Computed values

## hexagonal hafnium aluminum carbide Hf4AlC3 in P63/mmc, no. 194
DFT-r2SCAN results
modulus of rigidity (G): 143 GPa
Young's modulus E: 339 GPa
Poisson coefficient: 0.18
ρ: 11.1 g/cm³
bulk modulus under hydrostatic loading: 177 GPa
Ranganathan–Ostoja-Starzewski anisotropy index: 0.04